| Formula | Space group | Case | Method | Remark | Formation energy E_f [eV] |
|---|---|---|---|---|---|
| LiGeBiTe3 | P3m1 | neutral Te-on-Bi antisite, 24-atom cell, from the pure elements | AM05 | doubtful: it includes the strain energy of another functional's geometry | 1.33 |
| TiHf2NbC4 | No. 160 | point defect Hf_Nb^{×}, 32-atom cell, chemical potentials of the pure elements | OFR2 | doubtful: it includes the strain energy of another functional's geometry | -0.82 |
| ordered InTe0.125S0.25Se0.625 | No. 156 | point defect V_In^{×} (site 7 of 8), 48-atom cell, chemical potentials of the pure elements | optB88-vdW | doubtful: it includes the strain energy of another functional's geometry | 2.66 |
| Sn3Te4 | No. 166 | point defect Te_Sn^{×} (site 2 of 2), Sn-rich case, periodic cell with 28 atoms | r²SCAN+rVV10 | doubtful | 1.29 |
| NbW3Se7Te | P3m1 | neutral W vacancy (site 2 of 3), 48-atom cell, from the pure elements | PET-OMAD-S (machine-learned potential) | doubtful: it includes the strain energy of another functional's geometry | 3.00 |
| Mg3Ag7Ga2 | I4/mmm | neutral Mg vacancy (12-fold site), 24-atom cell, from the pure elements | BLYP | doubtful: it includes the strain energy of another functional's geometry | 1.09 |
| Rb2MgFeH6 | P-3m1 | neutral Fe interstitial, 60-atom cell, from the pure elements | SCAN+rVV10 | doubtful: it includes the strain energy of another functional's geometry | 3.65 |
| Sr5InGe2 | No. 69 | point defect V_In^{×}, 32-atom cell, chemical potentials of the pure elements | DFT-PBEsol | - | 1.12 |
| ScNbB3 | No. 63 | point defect B_i^{×}, 50-atom cell, chemical potentials of the pure elements | SevenNet-0 (machine-learned potential) | - | 1.01 |
| Sr2TiCrO6 | No. 225 | point defect V_Ti^{×}, 40-atom cell, chemical potentials of the pure elements | DFT-PBEsol | - | 9.01 |
| Zr3Cr2N5 | No. 12 | point defect V_Cr^{×}, 30-atom cell, chemical potentials of the pure elements | DFT-PBEsol | - | 0.51 |
| SnTaNbO6 | No. 8 | point defect V_O^{×} (site 6 of 6), 27-atom cell, chemical potentials of the pure elements | DFT (LDA) | doubtful: it includes the strain energy of another functional's geometry | 5.64 |
| VCrFeSi | No. 216 | neutral vanadium-on-Fe antisite defect, 32-atom cell, chemical potentials of the pure elements | DFT-r2SCAN | doubtful | 0.01 |
| Ga4NP2Sb | No. 156 | point defect Sb_N^{×}, 32-atom cell, chemical potentials of the pure elements | DFT-r2SCAN | doubtful | -0.98 |
| GaAlSb2 | C222 | neutral Ga interstitial, 24-atom cell, from the pure elements | SOGGA11 | - | 1.40 |
| Bi5SbS3Te6 | - | point defect Bi_S^{×} (site 2 of 3) in a sheet, 30-atom cell, chemical potentials of the pure elements | DFT (LDA) | doubtful: it includes the strain energy of another functional's geometry | 1.23 |